First-principles data

crystal, space group, case, method, result
In2GaSb3, Imm2, -, PBEsol, formation energy -0.08 eV atom⁻¹
CdHg3Zn2S6, P3m1, -, HSE06, calculated Eg 1.23 eV
SnS2, I-42d, -, PBE+D3, volume 27.5 Å³/atom
YAlO3, R32, +2.4% uniaxial strain along [1-100], r2SCAN, strain energy Es 4.548 meV/atom; applied uniaxial stress (σ > 0 for tension) 5.270 GPa